First-principles data

## heavily indium-doped Si3Ge (P-4m2) with 4.17% silicon-site substitution (1.5×10²¹ cm⁻³), ordered alloy, periodic array of neutral dopants, site beside 2 Si and 2 Ge, at the undoped r2SCAN lattice, site symmetry mm2, no spin-orbit coupling
LAK on r2SCAN geometries results
remark: not checked against measurements; another form is close in energy, and other methods may prefer it
energy of the conduction valley at 0.33 of the way from Γ to Z relative to the band edge (undoped host): 0.156 eV
change on doping in the energy of the conduction valley at 0.33 of the way from Γ to Z relative to the band edge: 0.022 eV